At the LAK on r2SCAN geometries level, a Ga atom (bonded to 4 O at 1.81 to 1.90 Å) in InGaZnO4 with an amorphous structure (melt-quench model no. 3, without defects) (remark: such values missed their lab check; a learned potential made the glass) shows a ⁷¹Ga quadrupole coupling C_Q (eQV_zz/h) of 10.4 MHz.

At the r2SCAN meta-GGA level, a Ga atom (bonded to 4 O; 3.07 Å from the defect) at an O vacancy (charge +2; the missing O was bonded to 3 Ga; nearest metals Ga at 2.1 Å, Ga at 2.1 Å, Ga at 2.3 Å, Ga at 2.7 Å and Ga at 3.1 Å) in amorphous Ga2O3 (remark: such values missed their lab check; a learned potential made the glass) shows a ⁷¹Ga quadrupole coupling C_Q (eQV_zz/h) of -19.5 MHz and a quadrupole asymmetry parameter η of 0.67.